First-principles data

Pt5NiGe3Si (space group Amm2); PBE; cell volume per atom: 16.0 Å³ per atom